First-principles data

| Compound | Space group | Method | Remark | Result |
|---|---|---|---|---|
| Cs2BaZn2Se3S | Cm | r2SCAN+rVV10 | doubtful | hole mass (harmonic mean over directions) 0.914 m_e |
| monoclinic Ga2Al3NPAs3 | Cm | r2SCAN | - | hole mass (harmonic mean over directions) 0.402 m_e; highest zone-centre vibration of the computed cell 652.0 cm⁻¹; energy of mixing from Ga5NPAs3 and Al5NPAs3 in the Cm structure 44.24 meV/atom |